[r²SCAN] Y2ZnGa3 [Imm2]: reflectance at a wavelength of 450 nm = 48 %, reflectance at a wavelength of 550 nm = 46 %, reflectance at a wavelength of 633 nm = 47 %, reflectance at a wavelength of 650 nm = 49 %
[r²SCAN] Pt6ZnGa8 [R-3, no. 148]: reflectance at a wavelength of 450 nm = 50 %, reflectance at a wavelength of 550 nm = 48 %, reflectance at a wavelength of 633 nm = 44 %, reflectance at a wavelength of 650 nm = 44 %
[r²SCAN] Pt7Sn3 [C2/m, no. 12]: reflectance at a wavelength of 450 nm = 56 %, reflectance at a wavelength of 550 nm = 60 %, reflectance at a wavelength of 633 nm = 62 %, reflectance at a wavelength of 650 nm = 62 %
[r²SCAN] BaAuZn [P6_3/mmc, no. 194]: reflectance at a wavelength of 450 nm = 55 %, reflectance at a wavelength of 550 nm = 60 %, reflectance at a wavelength of 633 nm = 58 %, reflectance at a wavelength of 650 nm = 57 %